Simulation summary

Al in fcc Au at the Σ = 11 symmetric tilt boundary, GB plane (113), rotation axis [1-10], one solute atom per 0.71 nm²
functional: DFT (PBEsol)
remark: the same calculation in r2SCAN missed its lab check
solute segregation energy to the lowest-energy site from a substitutional site in bulk Au (negative if bound): -0.13 eV